DFT results

Mg3Mn3Se4Te2 (P3m1), (0001) plane strained biaxially by +1%
functional: CHGNet 0.3.0+D3(BJ) (machine-learned potential)
remark: not the ground state
energy relative to the unstrained cell: 0.611 meV/atom
mean in-plane stress, positive in tension: 0.334 GPa

Cd3ZnS3Te (Pm), (010) plane strained biaxially by +0.5%
functional: DFT (LDA)
energy relative to the unstrained cell: 0.376 meV/atom
mean in-plane stress, positive in tension: 0.473 GPa

PbCdBr2I2 (C2/m), shear strain of +1.12% between the [010] and [001] directions
functional: r²SCAN+D3(BJ)
energy relative to the unstrained cell: 0.168 meV/atom
shear stress: 0.133 GPa

Fr2AsCl5 (I4mm), (001) plane strained biaxially by +0.75%
functional: DFT-r2SCAN
energy relative to the unstrained cell: 0.174 meV/atom
mean in-plane stress, positive in tension: 0.101 GPa

KRb3Pd2H4 (Amm2), under uniaxial strain of -1.6% in the [010] direction
functional: DFT-r2SCAN
energy relative to the unstrained cell: 0.668 meV/atom
uniaxial stress, positive in tension: -0.594 GPa

2H-SnS2, under uniaxial strain of -1% in the [1-100] direction
functional: optPBE-vdW
energy relative to the unstrained cell: 0.829 meV/atom
uniaxial stress, positive in tension: -1.049 GPa

LaPdCuZn (R3m), -2.4% biaxial strain in the (11-20) plane
functional: HISS
remark: doubtful
energy relative to the unstrained cell: 9.727 meV/atom

GeSiO4 (Cmmm), shear strain of +4.5% between the [001] and [100] directions
functional: DFT-PBEsol
energy relative to the unstrained cell: 11.55 meV/atom
shear stress: 9.534 GPa